1. monoclinic V-Zn compound VZn (P21/m): GGA-PBEsol compression modulus 155 GPa
2. monoclinic WZrSi2 (tungsten zirconium silicide) (P21/m): GGA-PBEsol compression modulus 187 GPa
3. trigonal Hg2Se3Te3Zn4 (P3m1): GGA-PBEsol compression modulus 52 GPa
4. rhombohedral CaCs2O8S2 (R-3m): GGA-PBEsol compression modulus 27 GPa
5. C4F12P2 (P-1): HSE06+D3(BJ) compression modulus 6 GPa
6. monoclinic KLaO4RbY (P2/m): GGA-PBEsol compression modulus 79 GPa
7. BaZnAg2Ga (I4mm): PET-OMAD-S (machine-learned potential) compression modulus 55 GPa
8. cubic MgTiF6 (magnesium titanium fluoride) (Fm-3m): PET-MAD-S 1.6 (machine-learned potential) compression modulus 81 GPa
9. orthorhombic MgCd5HfO8 (magnesium cadmium hafnium oxide) (Immm): MACE-MPA-0 (machine-learned potential) compression modulus 108 GPa
10. orthorhombic CuSbSe (Pmn21): PET-OMat-S (machine-learned potential) compression modulus 65 GPa
11. orthorhombic BeHg2S3 (beryllium mercury sulfide) (Imm2): PET-OMat-S (machine-learned potential) compression modulus 59 GPa
12. tetragonal GeIrLaN (P4/nmm): HSE06 hybrid DFT compression modulus 162 GPa